First-principles data

formula & symmetry & case & method & remark & result \\
\hline
TiMnFe4 & F-43m & neutral Fe vacancy & DFT-r2SCAN & - & change in net magnetic moment per vacancy 0.28 μB \\
Y$_3$CoO$_6$ & No. 36 & - & DFT-HSE06 & - & formation energy per atom -3.11 eV atom⁻¹ \\
CuBe$_2$GaS$_4$ & No. 82 & - & DFT-HSE06 & - & formation energy per atom -0.95 eV atom⁻¹ \\
(10$\bar{1}$1) BaRu$_2$O$_6$ surface & No. 162 & slab: large & RPBE & - & E$_{ad}$ of H using RPBE -0.59 eV; E$_{ads}$ of CH$_3$ (RPBE) 0.61 eV; RPBE adsorption energy of H relative to that of CH$_3$ -1.20 eV \\
plattnerite (lead(IV) oxide) & - & - & DFT-r2SCAN & - & equilibrium crystal shape (ECS) elongation 1.16; Wulff shape flatness 1; fraction of the Wulff shape covered by the predominant {hkl} family 40 %; Wulff-averaged surface energy 0.916 J/m^2; E$_f$ of a 5 nm nanoparticle -0.860 eV atom⁻¹; sphericity of the equilibrium crystal shape 0.93 \\
Sc$_5$SiSe$_5$ & No. 12 & - & DFT-r2SCAN & - & formation energy per atom -1.75 eV atom⁻¹ \\
Pd$_3$Au$_4$ & No. 71 & - & r2SCAN+rVV10 & - & D$_{calc}$ 16.33 g cm⁻³; energy relative to competing phases 4 meV/atom; E$_{coh}$ 4.19 eV atom⁻¹; DOS at E$_F$ 0.42 per eV per atom \\
Hf$_2$PdSb$_3$ & No. 115 & - & DFT-PBEsol & - & net spin moment 0.00 μ_B/atom \\
Sr$_4$Ta$_2$O$_9$ & No. 165 & - & DFT-r2SCAN & - & r2SCAN high-frequency relative permittivity 3.56 \\
1H-CaAlSi & P-6m2 & - & DFT-r2SCAN & - & cell volume per atom 22.3 Å³/atom \\
Li10SiP2S12 & P1 & - & DFT-r2SCAN & - & average electron effective mass 0.81 m₀ \\
NiWO$_4$ (nickel(II) tungstate) & No. 13 & - & the spin-polarised Bethe-Salpeter equation (on G0W0's levels from HSE06) & - & lowest crystal-field (d-d) exciton energy calculated with the BSE 0.79 eV \\
(0001) Hf$_3$Ru$_4$In surface & No. 166 & - & the study of adsorption in HSE06 (starting from r2SCAN's structures) & - & ΔE$_{ads}$(CO) at the HSE06 level -2.402 eV \\
defect chalcopyrite HgGa2Se4 & I-4 & (100) surface & band alignment (HSE06, as a correction to r2SCAN+rVV10) & about 0.3 eV less on a face of like energy & HSE06 hole injection barrier from GaAs at the lowest-energy surface 1.44 eV \\
CaYO(BO3) & Pnma & (210) surface & DFT-r2SCAN & - & IP 5.68 eV \\
CdI2-type silicon(IV) sulfide & No. 164 & lithium at an interstitial site (Li$_{i}$) & the study of a defect (r2SCAN+rVV10, against HSE06's band edges) & - & defect formation energy at mid-gap under the most favorable growth conditions -0.20 eV; interstitial E$_f$ at E$_F$ = E$_g$/2 (elemental chemical potential) -2.34 eV \\